Simulation summary

- gaseous tricarbonyl(nitrosyl)cobalt (Co(CO)3(NO)), Co atom (bonded to N and 3 C), isolated molecule: PBEsol ΔSCF on r²SCAN+rVV10 geometries (remark: its calibration, in a metal, may not carry over; less sure for a transition metal in a compound) Co 2p3/2 core-electron binding energy (CEBE) relative to vacuum after calibration to a single measured line 787.69 eV
- gaseous NClBr, name: bromochloronitrogen: ωB97X-D3(BJ) N-Cl internuclear distance 1.674 Å, N-Br internuclear distance 1.846 Å, Br–N–Cl interatomic angle 111 degrees
- GaP (gallium phosphide), vanadium substitutional on Ga, neutral charge state, spin magnetic moment 2 μ_B: r2SCAN V displacement from the ideal lattice site 0.01 Å
- beta-silicon nitride, As substitutional on N, charge +1, spin 1/2, on the N site with 3 Si at a mean 1.73 Å, about C3h symmetry, nucleus: N with 3 Si at 1.73 Å, 5.77 Å from the atom with the most spin, mean of 2 alike: DD-PBE0 on HSE06 geometries (remark: this charge is never the stable one) a_iso(¹⁴N) 0.56 MHz, b(¹⁴N) in A∥ = a + 2b 0.32 MHz, quadrupolar coupling constant C_Q for nitrogen-14 -2.24 MHz, N↑ − N↓ in the atom's Voronoi cell 0.005 electrons
- α-cristobalite SiO2(101) with 4.9 single silanols per nm², band of the Si-H stretch of SiH3 bonded to O (the higher in wavenumber of 2 such; 2 modes per cell) at the reacting site before the step O-SiH3* + H2O → O-SiH2(OH)* + H2 (earlier: SiH3(NiPr2) binds at O-H and loses NiPr2 as HNiPr2), 1.6 nm² cell: PBEsol average length of the stretching bonds 1.493 Å
- MoO(OH)N* → MoON* + OH* on the Mo/N-terminated β-Mo2N(001) surface: RPBE//rev-vdW-DF2 (remark: this method puts whole depositions too far uphill) ΔE of reaction with adsorbates at infinite separation 0.97 eV
- clean Si(001)-2x1, reaction SnCl2(g) → SnCl2* (addition to dangling bonds; the Sn atom bridges the two sites) at the two atoms of one dimer (bare Si and bare Si), 2.36 nm² surface cell: rev-vdW-DF2//r²SCAN+rVV10 (remark: not checked against measurements; other bonds change too) reaction energy ΔE, separated reactants → product -1.99 eV
- a-InGaZnO4 with OH coverage of 6.9 nm⁻², surface O atom (bonded to 2 Zn, and to Si of the adsorbate; 1.1 Å below the adsorbate-free surface's top heavy atom) beside intact adsorbed SiHCl3, surface coverage 0.86 nm⁻²: HSE06 ΔSCF on r²SCAN+rVV10 geometries (remark: its lab check passed, but had no case like this; one small patch, and a learned potential made the glass; the surface is metastable, as it has a lower form; at best metastable, as a reacted form is lower; a bond of the surface opens) O 1s binding energy (referenced to the vacuum level of the adsorbate-free surface, calibrated to one measured line) 535.63 eV, E_B(O 1s) − E_B(substrate O 1s) 1.10 eV
- oxygen vacancy near the a-Al2O3/a-InGaZn4O7 interface, 6.7 Å into the amorphous InGaZn4O7 from interface 2, total charge 0, reaction: the O vacancy + H2 → 2 H on its cations: r2SCAN (remark: one path at one site in one model; the products have a lower arrangement; not checked against measurements) reverse activation energy 0.88 eV, ΔE_rxn -0.12 eV
- bixbyite indium oxide, vacancy on the O sublattice next to a Mg substitutional on In, charge +2, spin 1/2, on the In site with 6 O at a mean 2.19 Å, about C1 symmetry, nucleus: Mg with 5 O at 1.99 to 2.10 Å, part of the defect, 2.03 Å from the atom with the most spin: r²SCAN on HSE06 geometries (remark: the isotropic part lacks core polarization) isotropic part of the ²⁵Mg hyperfine tensor 4.34 MHz, dipolar hyperfine constant b(²⁵Mg) with A∥ = a + 2b -0.13 MHz
- amorphous Al2O3 with 7.2 OH per nm², reaction MoOCl4 → MoOCl3* + Cl*, 1.11 nm² cell: optB88-vdW//r²SCAN+rVV10 (remark: r2SCAN+rVV10 missed its lab check on barriers; includes a surface proton's move; one patch of a glass that a learned potential made; the saddle may be that of another motion; the slab has a lower form) ΔE‡ (from the adsorbed state) 1.19 eV
- the gas-phase dissociative ionization e⁻ + AlCl3(py) → AlCl2(py)⁺ + Cl + 2 e⁻, py: pyridine: B2GP-PLYP-D3(BJ)//ωB97X-D3(BJ) (remark: not checked against measurements) 0 K thermochemical threshold energy 10.77 eV
- Cu (copper) in #225, H_i-N_i defect pair, 108-site cell, d(H–N) = 3.57 Å, 1 host neighbor in common, CN(H–Cu) = 6, CN(N–Cu) = 6: r2SCAN (remark: not checked against measurements) E_bind (> 0 attractive, < 0 repulsive) -0.026 eV
- RuAl in Pm-3m, antiphase boundary on (110), with a shift of 1/2[1-11], after sliding sideways from the ideal structure, under 3% tensile strain along the plane's normal, counting the work against that constant stress: r2SCAN (remark: this method missed its lab check) fault energy per unit area 411 mJ/m²
- gas-phase reaction SiH3(NiPr2) + HF → SiH3F + HNiPr2: PBE0-D3(BJ) (remark: not checked against measurements; the barrier from the reactants' complex may be much higher) apparent enthalpy barrier of the single step at 298 K, relative to infinitely separated reactants 3.5 kJ mol⁻¹, S(TS) − ΣS(separated reactants) at 298 K and 1 bar, one step -163 J/(mol K)
- amorphous HfO2 with 6.7×10¹⁴ OH/cm², reaction Hf(NMe2)4 → HfC8H24N4(H)* (in which the surface's O-H bond parts, with what it took from the surface in brackets; Hf(NMe2)4 = tetrakis(dimethylamido)hafnium) at a full inhibitor layer of butanethiol (bound by BuSH + OH* → C4H9S* + H2O; 3.3 per nm²), less one molecule per cell,, 1.19 nm² supercell: optB88-vdW//r²SCAN+rVV10 (remark: not checked against measurements; from a constrained structure, not a true saddle; one patch of a glass that a learned potential made) apparent activation energy relative to the separated reactants -1.14 eV, ΔE_TS = E_TS(with inhibitor) − E_TS(without inhibitor), best site on each surface 1.14 eV
- gas-phase dissociative electron attachment e⁻ + In(allyl)Me2 → In(allyl)Me + CH3⁻: r²SCAN-D4//ωB97X-D3(BJ) (remark: not checked against measurements) 0 K thermochemical threshold energy 2.48 eV
- reaction of adsorbed Cp with adsorbed atomic O to form adsorbed cyclo[CCHCHCHCH] and adsorbed OH on W(110): rev-vdW-DF2 (remark: this method missed its lab check) E_act vs. separately adsorbed reactants 1.45 eV
- isolated Ni atom on TiN(111) capped with a complete layer of O on the lattice sites of the next N layer, without surface reaction: RPBE (remark: the same calculation in r2SCAN+rVV10 missed its lab check; an idealized termination) E_b = E_slab + E_atom − E_slab+atom 1.91 eV
- monoclinic zirconia in #14, Se substitutional on O, most stable configuration of each charge state: HSE06 (remark: not checked against measurements) minimum principal component of the elastic dipole tensor for q = 0 (positive = expansive) -1.8 eV, intermediate eigenvalue of the elastic dipole tensor in charge state 0 (positive for lattice expansion) 10.4 eV, maximum eigenvalue of the elastic dipole tensor P_ij for q = 0 (positive = expansive) 28.5 eV
- gas-phase dissociative ionization e⁻ + Cr(acac) → Cr⁺ + acac + 2 e⁻, acac: acetylacetonato: B2GP-PLYP-D3(BJ)//ωB97X-D3(BJ) (remark: not checked against measurements) 0 K thermochemical threshold energy 10.38 eV
- bare Ru(0001), reaction Ti(NMe2)4 → Ti(NMe2)3* + NMe2* (Ti(NMe2)4 = tetrakis(dimethylamido)titanium) at a full inhibitor layer of aniline (bound by aniline → C6H6N* + ½ H2; 1.9 per nm²), 1.57 nm² cell: rev-vdW-DF2//r²SCAN+rVV10 (remark: not checked against measurements; from a constrained structure, not a true saddle) apparent activation energy relative to the separated reactants 0.69 eV, ΔE‡ (from the adsorbed state) 1.51 eV, ΔE_TS = E_TS(with inhibitor) − E_TS(without inhibitor), best site on each surface 3.00 eV
- pristine NiSi(010) in the Pnma setting with b as the smallest lattice parameter, surface Ni atom (bonded to 4 Si, and to Cl and Ta of the adsorbate; 0.3 Å above the adsorbate-free surface's top heavy atom) beside intact adsorbed TaCl5, surface coverage 0.89 nm⁻²: RPBE ΔSCF on r²SCAN+rVV10 geometries (remark: its lab check passed, but had no case like this; the thin slab distorts; the surface is metastable, as it has a lower form; its calibration, in a metal, may not carry over; at best metastable, as a reacted form is lower) Ni 2p3/2 XPS peak position on a Fermi-referenced binding-energy scale calibrated with one measured line 853.11 eV
- Σ3 [1-10](111) symmetric tilt grain boundary in fcc Rh: PBEsol (remark: the same calculation in r2SCAN missed its lab check; sensitive to the k-points) σ_GB (grain boundary energy) 0.122 J m-2
- single In atom on freestanding 1T-TiS2 monolayer with one S vacancy in the top S layer, at the first-order saddle point of the penetration path: r²SCAN+rVV10 height relative to the layer mid-plane (negative below) -2.27 Å, net Bader charge of In 1.11 e, Hirshfeld spin moment of In 0.24 Bohr magnetons, net spin moment 3 Bohr magnetons, nearest-neighbor In–S distance 2.40 Å, ΔE_def(sheet) 3.80 eV
- the reaction SiF4* → SiF3* + F* on Mo(110) precovered with 14.3 Si per nm², 1.12 nm² cell: harmonic transition-state theory on r²SCAN+rVV10//rev-vdW-DF2 (remark: the same calculation in rev-vdW-DF2 missed its lab check on clean surfaces' barriers) log10 of the forward rate constant in s⁻¹ at 200 °C 1.2, log10 of the forward rate constant in s⁻¹ at 300 °C 3.0, log10 of the forward rate constant in s⁻¹ at 400 °C 4.3, base-10 logarithm of the per-site reverse rate constant in s⁻¹ at 300 °C and unit coverages 0.5, reactive sticking coefficient at 300 °C (log10) -9.8
- amorphous In-Zn oxide (In:Zn = 1:3), O atom (bonded to 1 In and 3 Zn; 2.65 Å from the defect) at an O vacancy (charge 0; the missing O was bonded to 2 In and 2 Zn; nearest metals In at 1.4 Å, Zn at 2.1 Å, In at 2.7 Å, Zn at 3.2 Å and Zn at 3.3 Å): r2SCAN (remark: not checked against measurements; a learned potential made the glass; includes a lasting rearrangement of the glass; with the core hole its sign may differ) O 1s XPS binding energy shift (initial-state approximation) referenced to the mean of all O sites in the defect-free film 0.07 eV, initial-state O 1s core-level binding energy shift relative to the same atom in the defect-free structure -0.10 eV
- α-AlF3(01-12) with one extra AlF3 formula unit, reaction Al* + 3 F* + PMe3(g) → AlF3(PMe3)(g) at the added Al atom (originally bonded to 5 F), 1.92 nm² surface cell: ωB97M-V//r²SCAN+rVV10 (remark: not checked against measurements) energy of the overall reaction per atom removed 1.79 eV
- B–O bond scission by F⁻(aq) in the BF2–OSi(OH)3 cluster model of borosilicate glass, 3 additional explicit water molecules, 1 M etchant, associative mechanism: DLPNO-CCSD(T)/CBS//B3LYP-D4 plus ωB97M-V/SMD solvation (remark: this method missed its lab check) complexation free energy at 25 °C (reactant complex minus separated reactants) 21.2 kJ mol⁻¹, G_rel of the 1st intermediate (adduct, T = 25 °C, referenced to separated reactants) -40.7 kJ mol⁻¹, ΔG of TS2 vs. separated reactants (H transfer, 25 °C) 37.7 kJ mol⁻¹, ΔG(separated reactants → adduct Int2) at 25 °C 7.6 kJ mol⁻¹, Gibbs energy of the third transition state relative to the separated reactants (B-F forms and B-O breaks, 25 °C) 58.7 kJ/mol, relative Gibbs energy of the post-reaction complex (25 °C, separated reactants as zero) -67.6 kJ mol⁻¹
- ZnO (zinc oxide) in #186, B4 structure, fully relaxed (pure) shear in the (10-10)[0001] system: PBEsol (remark: not checked against measurements; in r2SCAN an instability sets in before the peak) engineering shear strain γ at the ideal shear strength 33.2 %
- amorphous In-Ga-Zn oxide (In:Ga:Zn = 1:2:1), Ga atom (bonded to 4 O; 2.96 Å from the defect) at interstitial H (charge -1; as H on metal; nearest metals Ga at 1.5 Å, Ga at 2.7 Å, In at 2.8 Å, Ga at 3.0 Å and Ga at 3.0 Å): r2SCAN (remark: such values missed their lab check; a learned potential made the glass; usually not the lowest form at this charge; includes a lasting rearrangement of the glass) C_Q(⁷¹Ga) -25.9 MHz, EFG asymmetry parameter η 0.60
- a-InGaZnO (In:Ga:Zn = 2:1:3), O atom (bonded to 2 In and 1 Ga; 2.55 Å from the defect) at an O vacancy holding two H (charge 0; as two H on metals; the missing O was bonded to 1 In, 1 Ga and 2 Zn; nearest metals Ga at 1.9 Å, Zn at 2.1 Å, Zn at 2.1 Å, In at 2.4 Å and Zn at 3.3 Å): r2SCAN (remark: not checked against measurements; a learned potential made the glass; with the core hole its sign may differ) O 1s XPS binding energy shift (initial-state approximation) referenced to the mean of all O sites in the defect-free film 0.02 eV, initial-state O 1s core-level binding energy shift relative to the same atom in the defect-free structure -0.21 eV